{"compound": "SnSSe", "space_group": "C2/m", "system": "nanosheet, 2L", "method": "PBE+D3(BJ)", "average nearest-neighbour interatomic distance [Å]": 2.635, "separation of the outermost nuclei along the surface normal [Å]": 9.242, "average layer spacing d_avg [Å]": 5.971}
{"compound": "InGaS3", "space_group": "R3c", "method": "SevenNet-l3i5+D3(BJ) (machine-learned potential)", "G_VRH [GPa]": 12.89, "Young's modulus (Voigt–Reuss–Hill average) [GPa]": 36.43, "C11 [GPa]": 116.8, "C12 [GPa]": 84.68, "C13 [GPa]": 36.63, "C33 [GPa]": 97.35}
{"compound": "AlCl3", "space_group": "C2/m", "system": "sheet, 2 layers", "method": "PBE+D4", "electron affinity [eV]": 2.65}
{"compound": "LiGaSSe", "space_group": "Pmn21", "system": "Ga-site Pb, site fraction 1/8", "method": "PBEsol", "a [Å]": 3.913, "lattice constant b [Å]": 8.257, "unit-cell parameter c [Å]": 5.499, "average distance from the dopant site to its 4 nearest neighbors [Å]": 2.791, "volume change per atom [%]": 2.129}
{"compound": "Sr3Ca2O5", "space_group": "C2/m", "system": "(010) face, t_film = 7.0 Å", "method": "LDA", "electron affinity [eV]": 1.57}
{"compound": "CuPt-ordered Ga2PAs", "space_group": "R3m", "method": "PBE", "a [Å]": 3.977, "unit-cell parameter c [Å]": 19.49}
{"compound": "TiNbO4", "space_group": "I-4m2", "system": "(100) surface, 3.9 Å film", "method": "PBE", "DOS near EF (about ±0.2 eV) [states/eV per atom]": 0.434, "maximum site-projected spin moment [μ_B]": 0.000}
{"compound": "ScAl3C3", "space_group": "P63/mmc", "system": "neutral Al interstitial, 42-atom cell", "method": "r²SCAN", "remark": "doubtful: the moment doesn't fit the electron count, so bands are partly filled on this k-mesh", "net spin magnetisation per cell [μ_B]": 0.502, "maximum site-projected spin moment [μ_B]": 0.086}
{"compound": "MoSSe", "space_group": "P-3m1", "system": "nanosheet, 3L", "method": "vdW-DF-cx", "remark": "doubtful", "electron affinity [eV]": 4.56}
{"compound": "MoGeSi", "space_group": "I4mm", "system": "(110) face, t_film = 11.4 Å", "method": "LDA", "DOS near EF (about ±0.2 eV) [states/eV per atom]": 0.540}
{"compound": "K4CuAlF8", "space_group": "C2/m", "system": "F-site O (site 5 of 5), 12.5% O-doped", "method": "PBEsol", "a [Å]": 13.44, "lattice constant b [Å]": 3.785, "average distance from the dopant site to its 2 nearest neighbors [Å]": 1.892, "volume change per atom [%]": -6.407}
{"compound": "NaAgClBr", "space_group": "R3m", "system": "neutral Br antisite on the Ag site, supercell size: 28 atoms", "method": "HSE06@PBE", "calculated largest eigenvalue gap in the neighborhood of the Fermi level [eV]": 2.590, "calculated gap between the highest occupied and lowest unoccupied levels [eV]": 2.590}
{"compound": "ZrTiSe2S2", "space_group": "Cmmm", "method": "PBEsol", "DOS near EF (about ±0.4 eV) [states/eV per atom]": 0.223}
{"compound": "Au", "space_group": "Fm-3m", "system": "(111) surface, 9.4 Å film", "method": "PBEsol", "surface energy per unit area [J m-2]": 1.01, "lab value": "Au (Fm-3m): mean surface energy = 1.35 J/m²"}
{"compound": "GaAl2PAs2", "space_group": "Imm2", "system": "(010) face, t_film = 6.0 Å", "method": "PBE+SOC", "electron affinity [eV]": 4.87}
{"compound": "GaCCl", "space_group": "P-3m1", "system": "sheet, 1 layer", "method": "optB88-vdW", "remark": "doubtful: it includes the strain energy of another functional's geometry", "E_f [eV atom⁻¹]": -0.21}
{"compound": "CdZn5O6", "space_group": "P3m1", "system": "Zn-site Mg (site 3 of 5), 20% Mg-doped", "method": "r²SCAN", "calculated largest eigenvalue gap in the neighborhood of the Fermi level [eV]": 0.876, "calculated gap between the highest occupied and lowest unoccupied levels [eV]": 0.876}
{"compound": "Sb2AsS2", "space_group": "C2/m", "system": "neutral As interstitial, 30-atom supercell, referenced to the pure elements", "method": "optB88-vdW", "remark": "doubtful: it includes the strain energy of another functional's geometry", "defect formation enthalpy ΔHf [eV]": 2.52}
{"compound": "Ge5SiN8", "space_group": "Pm", "system": "Ge-site In (site 1 of 5), site fraction 1/10", "method": "r²SCAN+D3(BJ)-ATM", "ΔE_sub [eV]": 3.01}
{"compound": "Li2AgP", "space_group": "P63/mmc", "system": "(0001) face, t_film = 11.5 Å", "method": "PBE", "DOS near EF (about ±0.2 eV) [states/eV per atom]": 0.069}
{"compound": "Zn4Te2SeS", "space_group": "P-42m", "system": "neutral S antisite on the Se site, supercell size: 32 atoms", "method": "PBEsol", "avg. 1NN radial relaxation around the defect (+ outward, − inward) [Å]": -0.096, "maximum host-atom displacement [Å]": 0.096}
{"compound": "SnPbSTe", "space_group": "Cm", "method": "PBE", "closest atom–atom distance [Å]": 2.879}
{"compound": "cubic AlN", "space_group": "F-43m", "system": "neutral interstitial Li atom, Al-rich limit, 32-atom supercell", "method": "PBEsol", "defect formation enthalpy ΔHf [eV]": 2.15}
{"compound": "V4Fe4BiAs3", "space_group": "P-43m", "method": "SevenNet-l3i5 (machine-learned potential)", "E_f [eV atom⁻¹]": -0.21}
{"compound": "SnSTe", "space_group": "P3m1", "system": "sheet, 1 layer", "method": "PET-MAD-S 1.6 (machine-learned potential)", "remark": "doubtful: it includes the strain energy of another functional's geometry", "E_f [eV atom⁻¹]": -0.22}
{"compound": "K2MnV2O7", "space_group": "P-421m", "method": "PBEsol", "maximum site-projected spin moment [μ_B]": 4.167}
{"compound": "WMoS2Te2", "space_group": "P3m1", "method": "PBE+D3(BJ)", "a [Å]": 3.314, "unit-cell parameter c [Å]": 12.77}
{"compound": "TaNbO5", "space_group": "Pm", "system": "N substituting for O (next to 2 Ta), 1 in 20", "method": "r²SCAN+D3(BJ)-ATM", "remark": "doubtful: it includes the strain energy of another functional's geometry", "ΔE_sub [eV]": 5.28}
{"compound": "HfZrO4", "space_group": "Pc", "method": "PBEsol", "calculated band gap Eg [eV]": 3.99}
{"compound": "CoPt2NiSi2", "space_group": "R3m", "method": "r²SCAN", "E_f [eV atom⁻¹]": -0.49}
{"compound": "InGaAl2O6", "space_group": "R3", "system": "neutral missing In atom, supercell size: 40 atoms", "method": "r²SCAN", "net spin magnetisation per cell [μ_B]": 3, "maximum site-projected spin moment [μ_B]": 0.549}
{"compound": "NbMoN2", "space_group": "P-3m1", "system": "W substituting for Mo, 1 in 8", "method": "LAK", "DOS near EF (about ±0.4 eV) [states/eV per atom]": 0.419}